First-principles data

| crystal | symmetry | case | functional | remark | m$_{e}$* [m0] |
|---|---|---|---|---|---|
| CH$_{2}$N$_{4}$ | P1, triclinic | - | LDA | - | 1.98 |
| Na$_{8}$SF$_{6}$ | R$\bar{3}$, rhombohedral | - | PBEsol | - | 0.48 |
| Mg$_{8}$SSe$_{7}$ | P3m1, trigonal | - | mBEEF | - | 0.25 |
| Au$_{2}$AsPO$_{8}$ | P$\bar{4}$, tetragonal | - | TM | doubtful | 3.12 |
| Cs2 F6 Na1 Rh1 | Fm-3m | - | PBEsol | - | 1.87 |
| La4InGa3O12 | P-1 | - | r²SCAN+rVV10 | - | 0.51 |
| Ca3CdNb2O9 | P-3m1 | - | HSE06 | - | 0.73 |
| C$_{8}$H$_{26}$Al$_{2}$N$_{4}$ | P$\bar{1}$, triclinic | at 4.5 GPa | r²SCAN+D3(BJ) | - | 1.37 |
| Sr$_{2}$CuAuO$_{4}$ | C2/m, monoclinic | - | r2SCAN | doubtful: two programs disagree under PBEsol | 1.58 |
| C4Br2F6Te | C2/c | - | HSE06+D3(BJ) | doubtful | 3.54 |
| γ-selenium(IV) oxide | Pmc2$_{1}$, orthorhombic | - | rev-vdW-DF2 | - | 0.89 |
| ytterbium arsenate | I4$_{1}$/amd, tetragonal | - | MS2 | - | 0.41 |
| Rb2CdGeSe4 | C2 | - | r2SCAN | - | 0.61 |
| germanium tetrahydride | I$\bar{4}$3m, cubic | - | SCAN+rVV10 | - | 5.22 |
| Sr$_{3}$PbO$_{4}$ | Pm$\bar{3}$m, cubic | - | r2SCAN | - | 0.35 |
| MgLu$_{2}$SiO$_{6}$ | R$\bar{3}$, rhombohedral | - | PBEsol | - | 0.40 |